DFT results

ordered Al₀.₅In₀.₅P in P4̄m2, No. 115 by MS2 (remark: doubtful: it includes the strain energy of another functional's geometry) → E_mix (ref. InP and AlP, both F4̄3m) 14.49 meV atom⁻¹